Mn4PSb2As (space group Pm) by MACE-MPA-0 (machine-learned potential) -> volume 16.2 Å³/atom
Sn2In6AgAu7 (space group Pmm2), neutral vacant Au site (site 2 of 5), 32-atom cell by r²SCAN-L -> density of states within about 0.4 eV of the Fermi level 0.334 states/eV per atom
Mo3Cu (space group Pm-3n) by r2SCAN -> bulk modulus 252 GPa
FePd5 (space group Cmmm) by PET-OMat-S (machine-learned potential) (remark: without LO-TO splitting) -> highest zone-center phonon frequency 208 cm-1